First-principles data

formula  space group  functional  bulk modulus [GPa]
TaNb9  P4/mmm  DFT-r2SCAN  177
CrZrNbO6  P42nm  r2SCAN+U  219